First-principles data

When Mo_V (next to 4 Co, 6 Ga and 4 V) in Co2Ga2V3 [R-3m] (1 in 12) is calculated with r²SCAN+rVV10 (remark: doubtful), the density of states within about 0.4 eV of the Fermi level is 0.586 states/eV per atom, the spin polarisation near the Fermi level is 22.82 %, the net spin moment of the cell is 9.809 μB and the largest spin moment on one atom is 1.264 μB. When ordered ZrTe1.25S0.75 [Cm] is calculated with r²SCAN+D3(BJ), the density of states within about 0.4 eV of the Fermi level is 0.199 states/eV per atom and the energy of mixing from ZrTe2 and ZrS2 in the P63mc structure is 17.11 meV/atom. When the (110) surface plane of Au4PtSc5 [P4/mmm] (9.4 Å film) is calculated with DFT-HSE06, the work function is 3.70 eV. We ran GFN1-xTB (tight binding) on Mo6TlS8 [R-3] and found that its density of states within about 0.4 eV of the Fermi level is 1.013 states/eV per atom. When La3RuTe [C2/m] is calculated with PET-OMat-S (machine-learned potential), the shear modulus (Hill average) is 17.73 GPa, the Young's modulus (Hill average) is 46.42 GPa, the Poisson's ratio (Hill average) is 0.309, the longitudinal speed of sound in a polycrystal is 3.025 km/s, the transverse speed of sound in a polycrystal is 1.590 km/s and the elastic Debye temperature is 169.3 K. We ran BEEF-vdW on Ti12Mo2FeNi [Cmmm] (remark: doubtful: it includes the strain energy of another functional's geometry) and found that its energy of formation is -0.09 eV per atom. We ran BEEF-vdW on the (100) surface plane of CaMg2Zn9 [C2/m] (12.7 Å film) and found that its computed band gap is 0.00 eV. When the (100) surface plane of AsYZr [I4/mmm] (8.1 Å film) is calculated with DFT-HSE06 (remark: doubtful: it includes the strain energy of another functional's geometry), the surface energy is 1.46 J/m². When the (110) surface plane of CaO5TeZn [C2/c] (10.1 Å film) is calculated with HISS+SOC, the computed band gap is 4.90 eV. When ordered InP0.75As0.25 [P3m1] is calculated with DFT-r2SCAN, the lattice constant a is 4.204 Å and the lattice constant c is 13.81 Å. When the (110) surface plane of Co4TaTi5 [P4/mmm] (6.3 Å film) is calculated with DFT-r2SCAN (remark: doubtful), the work function is 4.19 eV. When Zr_Sr in ordered Ba0.5Sr0.125Ca0.375 [P4/mmm] (1 in 4) is calculated with r²SCAN+SOC, the substitution energy is 2.25 eV. When the (11-20) surface of TaMo3C2N2 [P-6m2] (5.8 Å film) is calculated with DFT-r2SCAN, the mean distance to the nearest neighbour is 2.036 Å, the distance between the film's outermost nuclei is 4.243 Å and the shortest distance between two atoms is 2.000 Å. When B substituting for Be in Li2BeSiTe4 [I-4] (1 in 4) is calculated with DFT-r2SCAN, the substitution energy is 3.14 eV. When ordered ZnSe0.5Te0.5 [Cm] is calculated with evGW0@r²SCAN, the computed widest gap near the Fermi level is 2.140 eV and the computed gap between filled and empty levels is 2.140 eV. Experimentally, ZnSe0.5Te0.5 (alloy, F-43m) has a band gap of 2.3 eV. When the (100) surface plane of GaHfTiZn [I-4m2] (6.2 Å film) is calculated with r²SCAN+SOC, the surface energy is 1.77 J/m².